crystal, system, functional, "mean Hf–O anchoring bond length, pre-kick [angstrom]", r(Hf–Cl) of the bond to the substrate prior to the kick [angstrom], initial Hf-Cl bond length within the group [angstrom], sum of Bader charges over the group's atoms prior to recoil [e], net Bader charge of the kicked hafnium atom prior to recoil [e], average Bader charge on the bonded Cl neighbours prior to recoil [e]
"chlorine-modified reconstructed m-HfO2(001), with O replaced by 2 Cl (2.8 per 100 Å²)", "recoil ejection of HfCl from the surface, kick along the outward surface normal applied to HfCl as a unit, 3 Hf-O and 1 Hf-Cl surface bonds, Hf 2.27 Å beneath the topmost atom, 1.06 nm² supercell, T = 0 K", r2SCAN meta-GGA, 2.00, 2.57, 2.34, 1.87, 2.50, -0.71